Calculated properties

gaseous SiMe(vinyl), name: methyl(vinyl)silicon
functional: CCSD(T)//ωB97X-D3(BJ)
remark: not checked against measurements
IP_vert: 8.28 eV
adiabatic IP: 7.81 eV
vertical EA: 0.51 eV
adiabatic electron affinity E$_{ea}$: 0.72 eV
anion vertical detachment energy: 0.81 eV

GaN(10$\bar{1}$0) surface with every topmost Ga capped by one NH$_{2}$ and every topmost N by one H, adsorbed product of the step NH2* + aniline → NHPh* + NH3, coverage 1.01 per nm²
functional: r²SCAN on r²SCAN+rVV10 geometries
remark: the product may have lower forms
ΔVL on adsorption with respect to the adsorbate-free substrate: 0.39 eV